First-principles data

Sc2AuAg3 in No. 99
functional: GGA-PBEsol
remark: without LO-TO splitting
highest-frequency Γ mode without LO–TO splitting: 229 1/cm

Mg2Cu3S4Te in No. 160, +3% uniaxial strain along [0001], other dimensions held
functional: r²SCAN
remark: without LO-TO splitting
highest-frequency Γ mode without LO–TO splitting: 395 1/cm

Ti4BN3 in R-3m
functional: GFN1-xTB (tight binding)
remark: without LO-TO splitting
highest-frequency Γ mode without LO–TO splitting: 612 1/cm

Cd2In3AlO8 in R-3m
functional: PET-OMAD-S (machine-learned potential)
remark: without LO-TO splitting
highest-frequency Γ mode without LO–TO splitting: 608 1/cm

MgIrGa in No. 107, -1% biaxial strain in the (001) plane
functional: GGA-PBEsol
remark: without LO-TO splitting
highest-frequency Γ mode without LO–TO splitting: 320 1/cm

Y3Ru2Ni in P4/mmm, +2% biaxial strain in the (110) plane, other dimensions held
functional: GGA-PBEsol
remark: without LO-TO splitting
highest-frequency Γ mode without LO–TO splitting: 211 1/cm

SnGe6C in No. 160
functional: GGA-PBEsol
remark: without LO-TO splitting
highest-frequency Γ mode without LO–TO splitting: 597 1/cm

Cs2KInBr4 in P2/m, at 3 GPa
functional: GGA-PBEsol
remark: without LO-TO splitting
highest-frequency Γ mode without LO–TO splitting: 151 1/cm

CaCu5-type SrPt5, -1.2% biaxial strain in the (10-10) plane
functional: GGA-PBEsol
remark: without LO-TO splitting
highest-frequency Γ mode without LO–TO splitting: 220 1/cm

Ca4As2ClBr in No. 10
functional: GGA-PBEsol
remark: without LO-TO splitting
highest-frequency Γ mode without LO–TO splitting: 247 1/cm

Hg3Se2Te in No. 21
functional: PET-OMAD-S+D3(BJ) (machine-learned potential)
remark: without LO-TO splitting
highest-frequency Γ mode without LO–TO splitting: 178 1/cm

Mn5Fe in No. 189, +1.12% shear strain between [11-20] and [1-100]
functional: PET-OMat-S (machine-learned potential)
remark: without LO-TO splitting
highest-frequency Γ mode without LO–TO splitting: 287 1/cm